First-principles data

At the DD-PBE0 on HSE06 geometries level, Cu on Ga's site in beta-Ga2O3 (C2/m) (charge +1, spin 3/2, on the Ga site with 6 O at a mean 2.00 Å, about Cs symmetry, nucleus: O with 3 Ga at 1.89 to 2.04 Å, 3.24 Å from the atom with the most spin) shows an isotropic ¹⁷O HFCC of -21.6 MHz, an A<sub>dip</sub>(¹⁷O) (A∥ = A<sub>iso</sub> + 2A_dip) of -19.3 MHz, a C<sub>Q</sub>(¹⁷O) of -1.74 MHz and a Voronoi atomic spin population ρ of 0.344 electrons.
According to scalar-relativistic r²SCAN, the isolated neutral Ti–Lu diatomic system (lowest-energy electronic state found) has an energy gap between the two lowest electronic configurations found at 0.35 Å of 0.61 eV, an energy gap between the two lowest electronic configurations found at 0.4 Å of 0.61 eV, an energy gap between the two lowest electronic configurations found at 0.45 Å of 0.76 eV, an energy gap between the two lowest electronic configurations found at 0.5 Å of 0.87 eV, an energy gap between the two lowest electronic configurations found at 0.6 Å of 0.81 eV and an energy gap between the two lowest electronic configurations found at 0.7 Å of 0.27 eV.
At the ωB97M-V/SMD//B3LYP-D4 level, the reaction of the F⁻ anion with GeH(GeH<sub>3</sub>)<sub>2</sub>–SiH<sub>3</sub> (model compound for SiGe) that cleaves the Ge–Si linkage in water (3 added explicit waters, c(etchant) = 1 mol/L, direct no-adduct path instead of the lowest path located) (remark: this method missed its lab check; rough, as a constrained structure stands in for a saddle; ωB97M-V's barriers for Ge and SiGe are far above those from measured etch rates) shows an overall free-energy barrier ΔG‡ (25 °C, largest climb from the reactants or any earlier minimum) of 182.0 kJ mol⁻¹.
According to HSE06, Sr on Si's site in 3C-SiC (F-43m) has an emission linewidth at 300 K for electron capture by the +1 charge state of 0.39 eV.